DFT results

compound; space group; system; method; calculated minimum direct energy gap [eV]
Janus SnSSe; P3m1; -1.5% biaxial strain in the (0001) plane; GW (G0W0@LDA); 1.738
Ga5AlSb6; C222, no. 21; (001) in-plane biaxial strain of -4.5%; RPBE; 0.241